Simulation summary

Q: What does RPBE//rev-vdW-DF2 give for the H<sub>2</sub>O/RhAl(110) adsorption system (Al/Rh-terminated, 6.9 Al(CH<sub>3</sub>)/nm² preadsorbed) (simulation cell of 1.01 nm² in the surface plane) (remark: the same calculation in rev-vdW-DF2 missed its lab check on clean surfaces; it binds differently on the clean surface)?
A: The change in adsorption energy relative to the clean surface (positive = weaker binding) is 0.17 eV.

Task: estimate the optB88-vdW//rev-vdW-DF2 result for atomic I adsorbed on Rh(111) precovered with 1.9 (Cp) per nm² (1.57 nm² cell) (remark: the same calculation in rev-vdW-DF2 missed its lab check on clean surfaces; the clean surface's cell may differ in width).
Answer: change in adsorption energy relative to the clean surface (positive = weaker binding) 0.03 eV

Q: What does RPBE//rev-vdW-DF2 give for a SiH<sub>3</sub>CH<sub>3</sub> surface species on the mixed Co–Si termination of CoSi(100) with cyclopentadienyl (Cp) preadsorbed at an areal density of 1.9 nm⁻² (simulation cell of 1.56 nm² in the surface plane) (remark: the same calculation in rev-vdW-DF2 missed its lab check on clean surfaces; it may split as it lands; the clean surface's cell may differ in width)?
A: The change in adsorption energy relative to the clean surface (positive = weaker binding) is 0.06 eV.

Task: estimate the RPBE//rev-vdW-DF2 result for AlH<sub>3</sub>(N(CH<sub>3</sub>)<sub>3</sub>) on Mo(110) with 8.0 Cl nm⁻² preadsorbed (simulation cell of 1.12 nm² in the surface plane) (remark: the same calculation in rev-vdW-DF2 missed its lab check on clean surfaces; the layer rearranges into a higher form than its reference, and a lower one may exist; it may split as it lands; an adsorbed state may be short-lived).
Answer: change in adsorption energy relative to the clean surface (positive = weaker binding) 2.28 eV

Task: estimate the RPBE//rev-vdW-DF2 result for CH<sub>3</sub>CH<sub>2</sub>I on Ru(0001) with 3.1 Me-amd nm⁻² preadsorbed (1.59 nm² cell, Me-amd: N,N'-dimethylacetamidinate) (remark: the same calculation in rev-vdW-DF2 missed its lab check on clean surfaces; the clean surface's cell may differ in width).
Answer: change in adsorption energy relative to the clean surface (positive = weaker binding) 1.90 eV

Q: What does r2SCAN+rVV10//rev-vdW-DF2 give for SiH<sub>2</sub>CH<sub>3</sub> adsorbed at 4.0 N(CH<sub>3</sub>)<sub>2</sub> nm⁻² precoverage on the Si-terminated tetragonal WSi<sub>2</sub>(112) surface (simulation cell of 1.24 nm² in the surface plane) (remark: the same calculation in rev-vdW-DF2 missed its lab check on clean surfaces; an adsorbed state may be short-lived)?
A: The change in adsorption energy relative to the clean surface (positive = weaker binding) is 0.53 eV.

Task: estimate the optB88-vdW//rev-vdW-DF2 result for Ru(tmm)(CO)3 adsorbed on Al-terminated RuAl(100) precovered with 14.9 Al per nm² (1.61 nm² cell, tmm: trimethylenemethane) (remark: the same calculation in rev-vdW-DF2 missed its lab check on clean surfaces; the surface itself rearranges; an adsorbed state may be short-lived; the layer is metastable; it binds differently on the clean surface).
Answer: change in adsorption energy relative to the clean surface (positive = weaker binding) -0.83 eV

Q: What does r2SCAN+rVV10//rev-vdW-DF2 give for CH3 adsorbed on Si-terminated C54-TiSi2(111) precovered with 1.7 C6H6 per nm² (1.82 nm² cell) (remark: the same calculation in rev-vdW-DF2 missed its lab check on clean surfaces; the clean surface's cell may differ in width)?
A: The change in adsorption energy relative to the clean surface (positive = weaker binding) is 0.04 eV.

Q: What does RPBE//rev-vdW-DF2 give for Co(NO)* on Al/Co-terminated CoAl(110) precovered with 11.0 O*/nm² (simulation cell of 0.91 nm² in the surface plane) (remark: the same calculation in rev-vdW-DF2 missed its lab check on clean surfaces; may include the slab's own magnetism; it binds differently on the clean surface)?
A: The change in adsorption energy relative to the clean surface (positive = weaker binding) is 0.24 eV.

Task: estimate the rev-vdW-DF2 result for Ni(iPr-dad)2 adsorbed on Ni/Si-terminated NiSi(111) precovered with 7.8 Ni per nm² (1.54 nm² cell, iPr-dad: 1,4-diisopropyl-1,4-diazabutadiene) (remark: this method missed its lab check on clean surfaces; it binds differently on the clean surface).
Answer: change in adsorption energy relative to the clean surface (positive = weaker binding) -1.10 eV

Q: What does r2SCAN+rVV10//rev-vdW-DF2 give for Cu(hfac)(cod) adsorbed on Al-terminated θ-CuAl2(001) precovered with 1.6 hfac per nm² (1.83 nm² cell, cod: 1,5-cyclooctadiene, hfac: hexafluoroacetylacetonate) (remark: the same calculation in rev-vdW-DF2 missed its lab check on clean surfaces; the surface itself rearranges; the layer rearranges into a higher form than its reference, and a lower one may exist; an adsorbed state may be short-lived; it may split as it lands; a bond is so stretched that an adsorbate may be little more than its pieces; the clean surface was searched harder than the layer; it binds differently on the clean surface)?
A: The change in adsorption energy relative to the clean surface (positive = weaker binding) is 0.36 eV.

Q: What does rev-vdW-DF2 give for RhCl3 adsorbate on RhSi(011) in the MnP structure type (axis setting b < a < c), Si-terminated and precovered with 15.2 H atoms per nm² (slab area 1.58 × 10⁻¹⁴ cm² per cell) (remark: this method missed its lab check on clean surfaces; an adsorbed state may be short-lived; it may split as it lands)?
A: The change in adsorption energy relative to the clean surface (positive = weaker binding) is 1.17 eV.

Task: estimate the rev-vdW-DF2 result for SiH3SiH2 adsorbed on Si-terminated IrSi(011) (axes b < a < c) precovered with 2.5 CH2CHCH2 per nm² (1.57 nm² cell) (remark: this method missed its lab check on clean surfaces; an adsorbate has partly split).
Answer: change in adsorption energy relative to the clean surface (positive = weaker binding) 0.41 eV

Task: estimate the rev-vdW-DF2 result for CoH(PF3)4 adsorbed on Si-terminated CoSi2(111) precovered with 6.1 Co per nm² (1.49 nm² cell) (remark: this method missed its lab check on clean surfaces; an adsorbed state may be short-lived; it binds differently on the clean surface).
Answer: change in adsorption energy relative to the clean surface (positive = weaker binding) -0.45 eV

Task: estimate the RPBE//rev-vdW-DF2 result for AlI<sub>3</sub> adsorbed on Cl-precovered (10.0 nm⁻²) Al-terminated Al<sub>3</sub>Ti(110) (simulation cell of 1.4 nm² in the surface plane) (remark: the same calculation in rev-vdW-DF2 missed its lab check on clean surfaces; the surface itself rearranges; an adsorbed state may be short-lived; it may split as it lands; the layer has a lower arrangement that the search missed; may include a further rebuilding of the surface; it binds differently on the clean surface).
Answer: change in adsorption energy relative to the clean surface (positive = weaker binding) 1.57 eV

Task: estimate the RPBE//rev-vdW-DF2 result for Sc(acac)3 adsorbed on Al/Sc-terminated Al3Sc(111) precovered with 4.9 CH3 per nm² (2.03 nm² cell, acac: acetylacetonate) (remark: the same calculation in rev-vdW-DF2 missed its lab check on clean surfaces; it binds differently on the clean surface).
Answer: change in adsorption energy relative to the clean surface (positive = weaker binding) 2.08 eV

Task: estimate the RPBE//rev-vdW-DF2 result for HI adsorbed on I-precovered (6.7 nm⁻²) Si-terminated Mo<sub>3</sub>Si(110) (simulation cell of 1.35 nm² in the surface plane) (remark: the same calculation in rev-vdW-DF2 missed its lab check on clean surfaces; an adsorbed state may be short-lived; it binds differently on the clean surface).
Answer: change in adsorption energy relative to the clean surface (positive = weaker binding) 0.08 eV

Q: What does rev-vdW-DF2 give for HCO adsorbed on Ir(111) precovered with 1.9 hfac per nm² (1.61 nm² cell, hfac: hexafluoroacetylacetonate) (remark: this method missed its lab check on clean surfaces; the clean surface's cell may differ in width)?
A: The change in adsorption energy relative to the clean surface (positive = weaker binding) is 0.07 eV.

Q: What does r2SCAN+rVV10//rev-vdW-DF2 give for NbI<sub>5</sub> on CH<sub>3</sub>-covered, Si-terminated NbSi<sub>2</sub>(10-12) (CH<sub>3</sub> coverage 6.5 nm⁻²) (simulation cell of 1.53 nm² in the surface plane) (remark: the same calculation in rev-vdW-DF2 missed its lab check on clean surfaces; the surface itself rearranges; includes a transfer of charge that depends on the cell, and is probably overstated; an adsorbed state may be short-lived; it may split as it lands; may include a further rebuilding of the surface; it binds differently on the clean surface)?
A: The change in adsorption energy relative to the clean surface (positive = weaker binding) is 2.23 eV.

Q: What does RPBE//rev-vdW-DF2 give for TaF5 adsorbed on Si-terminated TaSi2(10-12) precovered with 13.8 H per nm² (1.53 nm² cell) (remark: the same calculation in rev-vdW-DF2 missed its lab check on clean surfaces; it binds differently on the clean surface)?
A: The change in adsorption energy relative to the clean surface (positive = weaker binding) is -0.06 eV.